First-principles data

Q: What does HISS give for Be on Al's site next to a vacancy of Al in wurtzite AlN (space group P63mc) (net spin 0 μB at charge -2 and 1 μB at charge -3) (remark: the spin is unsure; may be a broken-symmetry spin state; the pair isn't bound at some charges; this method missed its lab check)?
A: The ε(2-/3-) − E_v is 3.34 eV and the E_c − ε(2-/3-) is 3.28 eV.

Task: estimate the HSE06 result for N on O's site in amorphous InGaZnO4 (at an O site originally bonded to Ga at 1.82 Å, Zn at 2.01 Å, In at 2.11 Å) (remark: a learned potential made the glass; not checked against measurements, and a related check on crystals missed; one site in one model).
Answer: ε(1+/1-) − E_v 1.39 eV

Task: estimate the HSE06 result for a technetium dopant on a hafnium site in monoclinic HfO2 (net spin moment: 2 μB for charge -1, 1 μB for charge -2).
Answer: ε(1-/2-) − E_v 4.90 eV and E_c − ε(1-/2-) 0.82 eV

Q: What does HSE06 give for a ruthenium dopant on an aluminum site in ordered Ga0.125Al0.875N (space group No. 8) (ordered-alloy cell, site 4b, N coordination number 4, mean interatomic distance to these N atoms 1.89 Å) (remark: less sure for a partly filled d or f shell; the host's gap may be too narrow)?
A: The ε(1-/2-) − E_v is 4.33 eV and the E_c − ε(1-/2-) is 0.90 eV.